First-principles data

the gas-phase reaction Li(nacnac) → Li + nacnac, nacnac: N,N'-dimethyl-2,4-pentanediiminato | PBE0-D3(BJ) | r(Li-N), leaving ligand, reactant geometry 1.846 Å | summed Wiberg-Mayer bond order to the departing ligand 0.31 | atoms-in-molecules (AIM) charge on the leaving ligand in the reactant -0.89 e | electronic bond dissociation energy without fragment relaxation 427 kJ/mol